According to DFT-r2SCAN, a Zn atom (bonded to 4 O; 3.57 Å from the defect) at an O vacancy holding one H (charge -1; as H on metal; the missing O was bonded to 1 In, 1 Ga and 1 Zn; nearest metals In at 1.5 Å, Ga at 1.6 Å, Ga at 2.6 Å, Ga at 3.5 Å and Ga at 3.6 Å) in amorphous InGaZnO4 (remark: not checked against measurements; a learned potential made the glass; the structure isn't a minimum in HSE06; metals trap two of the electrons, and in HSE06 such forms are almost never as stable as charge +1; without the cell's charged background, about 0.2 eV higher per unit of positive charge; with the core hole its sign may differ) has a Zn 1s binding energy shift in the initial-state approximation, relative to the Zn mean in the pristine film of -0.12 eV and a Zn 1s binding energy shift in the initial-state approximation, relative to the same atom without the defect of -0.12 eV.